Simulation summary

LiNbO3-type MnO3Ti | WC | net magnetic moment μ: 0.0 μ_B/atom
D022 VPd3 (space group I4/mmm), +1.2% biaxial strain in the (001) plane | revPBE | net magnetic moment μ: 0.2 μ_B/atom
Fe2Pt3 (space group R-3m), -0.5% biaxial strain in the (0001) plane | LDA | net magnetic moment μ: 1.0 μ_B/atom
orthorhombic AsCaITi (space group Pmm2) | HSE06 | net magnetic moment μ: 0.5 μ_B/atom
triclinic CrI6O18Rb2 (space group P-1) | PBE+U | net magnetic moment μ: 0.1 μ_B/atom
rhombohedral Fe2LaO6Sr (space group R32) | PBE | net magnetic moment μ: 0.7 μ_B/atom
rhombohedral Bi2NiO6Sn (space group R3) | PBEsol | net magnetic moment μ: 0.2 μ_B/atom
monoclinic Pt3Se8V (space group P2/m) | r2SCAN+rVV10 | net magnetic moment μ: 0.1 μ_B/atom
HgCr4O7 (space group C2/c) | PBE+U | net magnetic moment μ: 1.0 μ_B/atom
orthorhombic Co4Fe2MnNi5 (space group Pmmm), +3.6% [001] uniaxial strain | r2SCAN+rVV10 | net magnetic moment μ: 1.6 μ_B/atom
trigonal Mn3Se2Te (space group P3m1) | PBE | net magnetic moment μ: 1.6 μ_B/atom
cubic Cs2F6Mn (space group Fm-3m) | rVV10+U | net magnetic moment μ: 0.3 μ_B/atom
trigonal Co4Cu3 (space group P3m1), +3% [1-100]/[11-20] shear strain | PBEsol | net magnetic moment μ: 0.9 μ_B/atom
α-Co (space group P63/mmc), under an applied pressure of 15 GPa | LDA | net magnetic moment μ: 1.5 μ_B/atom [measured: Co (P63/mmc) at ambient pressure: saturation moment per atom 1.72 μB (bulk)]
rhombohedral Bi2FeO6Ru (space group R3) | PBE | net magnetic moment μ: 0.4 μ_B/atom
PdNi6Al (space group P4/mmm), -0.8% biaxial strain in the (001) plane | PBEsol | net magnetic moment μ: 0.3 μ_B/atom
hexagonal ReS4W (space group P-6m2) | LDA | net magnetic moment μ: 0.0 μ_B/atom
orthorhombic As2Ni3O8 (space group Cmce) | PBE+U | net magnetic moment μ: 0.0 μ_B/atom
monoclinic FeNiO2 (space group C2/m) | LDA | net magnetic moment μ: 0.0 μ_B/atom
tetragonal AlGeNi6 (space group P4/mmm), +3.6% [001]/[110] shear strain | PBE | net magnetic moment μ: 0.1 μ_B/atom
tetragonal FeMnNi6 (space group P4/mmm) | LAK | net magnetic moment μ: 1.4 μ_B/atom
orthorhombic FeMnNiPt (space group Pmmm), under uniaxial strain of +3% in the [001] direction, other dimensions fixed | PBEsol | net magnetic moment μ: 0.0 μ_B/atom
cubic Co3Fe (space group Pm-3m), fixed Pt3Fe cell | revPBE | net magnetic moment μ: 2.1 μ_B/atom
cubic Cr2Mo (space group Fd-3m), fixed TaCr2 cell | PBE | net magnetic moment μ: 0.0 μ_B/atom